Simulation summary

Within GGA-PBEsol, a single aluminum atom adsorbed on the Al-terminated (001) facet of Al3Nb in the D022 phase (ideal surface with the energetically preferred termination) (remark: not checked against measurements; this ideal face wouldn't be stable in equilibrium) is found to have an effective formation energy for the stoichiometric composition of the bulk at 300 °C, relative to that bulk of 0.12 eV.

Zn at the (11-23)[1-100] symmetric tilt grain boundary in hcp Ru (substituting for Ru, 3.63 solute atoms per nm²) was studied in PBEsol + Landauer transport (remark: the same calculation in r2SCAN missed its lab check on pure metals' clean boundaries; may not be converged), where its additional specific resistance due to the solute equals 0.010 fΩ m², its RA equals 0.658 fΩ m², its mean electron reflection probability equals 53.3 % and its specific Landauer conductance (per unit area) equals 0.8096 ×10¹⁵ S/m².